1. triclinic Ag3In2O24PdS6 (P-1): r2SCANh density ρ 4.31 g cm⁻³, decomposition energy ΔE_d (compound minus competing phases) 7 meV per atom
2. monoclinic O12Si5Ti (C2): DFT-r2SCAN density ρ 2.63 g cm⁻³, decomposition energy ΔE_d (compound minus competing phases) 32 meV per atom, atomization energy per atom 6.49 eV atom⁻¹
3. Ti(SO4)(OH)2 (P21/c): DFT-r2SCAN density ρ 2.42 g cm⁻³, atomization energy per atom 4.77 eV atom⁻¹; vs experimental value: Ti(SO4)(OH)2 (orthorhombic, P212121): density = 2.71 g/cm³
4. tetragonal NaTe6Tl8Y (I4/m): r2SCAN+rVV10 density ρ 8.22 g cm⁻³, decomposition energy ΔE_d (compound minus competing phases) 8 meV per atom, atomization energy per atom 3.10 eV atom⁻¹
5. monoclinic Ba2Ge2Ni (C2/m): DFT-r2SCAN density ρ 5.87 g cm⁻³, decomposition energy ΔE_d (compound minus competing phases) 135 meV per atom, atomization energy per atom 3.78 eV atom⁻¹, Fermi-level density of states 0.53 per eV per atom
6. rhombohedral O6TeTl2Zr (R3): DFT-r2SCAN density ρ 6.53 g cm⁻³, decomposition energy ΔE_d (compound minus competing phases) 22 meV per atom, atomization energy per atom 4.72 eV atom⁻¹
7. Gd3Bi3Cd2TeO13 (C2/m): DFT-r2SCAN density ρ 7.09 g cm⁻³, decomposition energy ΔE_d (compound minus competing phases) 62 meV per atom, atomization energy per atom 4.82 eV atom⁻¹
8. monoclinic BaC3Sc2Zr2 (P2_1/m): DFT-r2SCAN density ρ 4.11 g cm⁻³, decomposition energy ΔE_d (compound minus competing phases) 22 meV per atom, atomization energy per atom 6.24 eV atom⁻¹, Fermi-level density of states 0.25 per eV per atom
9. cubic Ca2Se4Si (Fd-3m): DFT-r2SCAN density ρ 3.87 g cm⁻³, decomposition energy ΔE_d (compound minus competing phases) 186 meV per atom, atomization energy per atom 4.08 eV atom⁻¹
10. Cu2AsO4 (I41/amd): DFT-r2SCAN density ρ 5.56 g cm⁻³, decomposition energy ΔE_d (compound minus competing phases) 50 meV per atom, atomization energy per atom 4.10 eV atom⁻¹, Fermi-level density of states 0.40 per eV per atom
11. monoclinic La3O7 (Cm): DFT-r2SCAN density ρ 5.47 g cm⁻³, decomposition energy ΔE_d (compound minus competing phases) 96 meV per atom, atomization energy per atom 5.90 eV atom⁻¹
12. rhombohedral O12Sc6U (R-3): DFT-r2SCAN density ρ 5.14 g cm⁻³, decomposition energy ΔE_d (compound minus competing phases) 7 meV per atom, atomization energy per atom 7.09 eV atom⁻¹
13. Pd4PbP8 (P-1): DFT-r2SCAN density ρ 5.99 g cm⁻³, decomposition energy ΔE_d (compound minus competing phases) 68 meV per atom, atomization energy per atom 3.96 eV atom⁻¹
14. La2Ce4O11 (P21/c): DFT-r2SCAN density ρ 6.61 g cm⁻³, decomposition energy ΔE_d (compound minus competing phases) -8 meV per atom, atomization energy per atom 6.95 eV atom⁻¹
15. orthorhombic OS4Zn5 (Cmc2_1): DFT-r2SCAN density ρ 4.33 g cm⁻³, decomposition energy ΔE_d (compound minus competing phases) 44 meV per atom, atomization energy per atom 3.27 eV atom⁻¹
16. orthorhombic LiNb2S4 (Pnnm): r2SCAN+rVV10 density ρ 4.29 g cm⁻³, decomposition energy ΔE_d (compound minus competing phases) -2 meV per atom, atomization energy per atom 5.35 eV atom⁻¹, Fermi-level density of states 0.38 per eV per atom
17. trigonal lanthanum gadolinium oxide (P3m1): DFT-r2SCAN density ρ 7.46 g cm⁻³, decomposition energy ΔE_d (compound minus competing phases) 31 meV per atom, atomization energy per atom 6.96 eV atom⁻¹
18. Pd6SiTe2 (P-62m): DFT-PBEsol density ρ 10.20 g cm⁻³, decomposition energy ΔE_d (compound minus competing phases) 49 meV per atom, Fermi-level density of states 0.32 per eV per atom
19. TiSn2 (Fddd): r2SCAN+rVV10 density ρ 7.65 g cm⁻³, atomization energy per atom 4.19 eV atom⁻¹, Fermi-level density of states 0.394 per eV per atom
20. monoclinic antimony(III) oxide (P2_1/c): r2SCAN+rVV10 density ρ 5.60 g cm⁻³, decomposition energy ΔE_d (compound minus competing phases) 21 meV per atom, atomization energy per atom 4.22 eV atom⁻¹; vs experimental value: Sb2O3 (phase not stated): density = 5.5 g/cm³ (specific gravity, commercial pigment or extender grade), cohesive energy = 4.0547 eV per atom (0 K)
21. rhombohedral niobium sesquioxide (R-3c): DFT-r2SCAN density ρ 6.68 g cm⁻³
22. tetragonal MnN8ThU3 (I4mm): DFT-r2SCAN density ρ 11.30 g cm⁻³, decomposition energy ΔE_d (compound minus competing phases) 54 meV per atom, atomization energy per atom 6.38 eV atom⁻¹
23. triclinic O41Te20 (P1): DFT-r2SCAN density ρ 5.50 g cm⁻³
24. hexagonal AsC3Ti4 (P6_3/mmc): DFT-r2SCAN density ρ 5.38 g cm⁻³, decomposition energy ΔE_d (compound minus competing phases) 2 meV per atom, atomization energy per atom 6.56 eV atom⁻¹, Fermi-level density of states 0.46 per eV per atom
25. rhombohedral Co2MoO7Te (R3): r2SCAN+U+rVV10 density ρ 4.70 g cm⁻³, decomposition energy ΔE_d (compound minus competing phases) 41 meV per atom
26. triclinic AlPt9 (P-1): DFT-r2SCAN density ρ 19.60 g cm⁻³, decomposition energy ΔE_d (compound minus competing phases) 29 meV per atom, atomization energy per atom 5.73 eV atom⁻¹, Fermi-level density of states 1.22 per eV per atom
27. RbScTe2 (P63/mmc): r2SCAN+rVV10 density ρ 4.77 g cm⁻³, decomposition energy ΔE_d (compound minus competing phases) -56 meV per atom, atomization energy per atom 3.99 eV atom⁻¹
28. hexagonal Be4CaO7Sn (P6_3mc): r2SCAN+rVV10 density ρ 4.39 g cm⁻³, decomposition energy ΔE_d (compound minus competing phases) 2 meV per atom, atomization energy per atom 6.02 eV atom⁻¹
29. tetragonal Cs2Ge4Ni4Y (I4/mmm): r2SCAN+rVV10 density ρ 5.30 g cm⁻³, decomposition energy ΔE_d (compound minus competing phases) 99 meV per atom, atomization energy per atom 4.19 eV atom⁻¹, Fermi-level density of states 0.77 per eV per atom
30. trigonal Ac11RaSb4Te8 (P-3m1): r2SCAN+rVV10 density ρ 7.64 g cm⁻³, decomposition energy ΔE_d (compound minus competing phases) 15 meV per atom, atomization energy per atom 4.85 eV atom⁻¹, Fermi-level density of states 0.48 per eV per atom
31. Ta4NbWRe4 (I4/mmm): DFT-r2SCAN density ρ 17.74 g cm⁻³, decomposition energy ΔE_d (compound minus competing phases) 15 meV per atom, atomization energy per atom 8.04 eV atom⁻¹, Fermi-level density of states 0.46 per eV per atom
32. tetragonal HgIn8PbSe20Zn5 (I-4): r2SCAN+rVV10 density ρ 5.71 g cm⁻³, decomposition energy ΔE_d (compound minus competing phases) 40 meV per atom, atomization energy per atom 3.15 eV atom⁻¹